Simulation summary

crystal  space group  system  theory  computed bandgap [eV]
Zn₂Al  Cmcm  -  PBEsol  0.00
ZrPd₂Au  I4/mmm  at 5 GPa  OFR2  0.00
K₂Na₂SnO₄  C2/m  -  r²SCAN50  5.73
SrAu₂O₂  I4₁/amd  -  PBEsol  1.21